{"formula": "Cu₅Cr₂O₁₀", "sg": "P1̄", "xc": "r2SCAN+U", "Λ_50 (r2SCAN+U phonon BTE, 300 K) [nm]": 31.0, "relative weight of four-phonon processes in the scattering of heat-conducting phonons at 300 K (r2SCAN+U Boltzmann transport) [%]": 18.5}
{"formula": "antiperovskite manganese copper nitride", "xc": "r2SCAN, by a search for non-collinear orders", "net magnetic moment (non-collinear calculation) [μB per formula unit]": 6.29}
{"formula": "YBiSn₂O₇", "sg": "Imma", "xc": "r2SCAN+rVV10", "formation energy [eV per atom]": -2.31}
{"formula": "SrPt₃O₆", "sg": "Cmmm", "case": "temperature: 300, mass of: Pt, mass: 106.4", "xc": "Boltzmann equation in r2SCAN, with Pt's mass set to 106.4", "κ_l,avg (300 K, BTE, r2SCAN, mass of one element modified) [W m-1 K-1]": 36.65, "largest principal value of the r2SCAN BTE lattice thermal conductivity tensor at 300 K with the mass of one element artificially altered [W m-1 K-1]": 42.76, "smallest principal component of the lattice thermal conductivity tensor at 300 K from the Boltzmann transport equation with r²SCAN and a modified mass for one element [W m-1 K-1]": 32.96, "ratio of maximum to minimum directional lattice thermal conductivity at 300 K from the Boltzmann transport equation with r2SCAN and an altered atomic mass for one element": 1.30, "r2SCAN BTE isotope-pure κ_ph at T = 300 K, averaged over directions, with one element assigned a different mass [W m-1 K-1]": 37.00, "mean phonon Γ/ω at 300 K (r2SCAN BTE, atomic mass of one species altered) [%]": 0.55}
{"formula": "orthorhombic trinickel bis(arsenate)", "case": "(110) face", "xc": "r2SCAN+U", "surface energy σ [J m-2]": 1.22}
{"formula": "Ba₈HfTi₇O₂₄", "sg": "I4mm", "xc": "DFT-HSE06", "formation energy [eV per atom]": -3.25}
{"formula": "SrSn₂O₃", "sg": "Pnma", "xc": "HISS", "calculated E_g (HISS) [eV]": 2.53, "calculated HISS minimum direct gap minus fundamental gap [eV]": 0.07}
{"formula": "NaMgScWO₆", "sg": "P2₁", "xc": "DFT-r2SCAN", "cell volume per atom [Å³ per atom]": 10.8}